First-principles data

At the r²SCAN level, an O atom (bonded to 3 In at 2.07 to 2.12 Å) (the lower in coupling of 2 such) in amorphous In-Ga-Zn oxide (In:Ga:Zn = 10:1:1) (defect-free, quenched sample 6) (remark: such values missed their lab check; a learned potential made the glass; the sign means little, as η is near 1) shows a ¹⁷O QCC (C_Q) of -4.93 MHz and an EFG asymmetry parameter η of 0.93.

At the LAK on r2SCAN geometries level, an O atom (bonded to 2 In and 1 Ga; 2.96 Å from the defect) at an O vacancy (charge 0; the missing O was bonded to 3 In and 1 Zn; nearest metals In at 2.0 Å, In at 2.1 Å, Zn at 2.5 Å, In at 2.7 Å and Zn at 2.9 Å) in a-InGaZnO (In:Ga:Zn = 3:1:1) (remark: such values missed their lab check; a learned potential made the glass; it may ionize in a larger cell; the sign means little, as η is near 1) shows a ¹⁷O QCC (C_Q) of -3.53 MHz.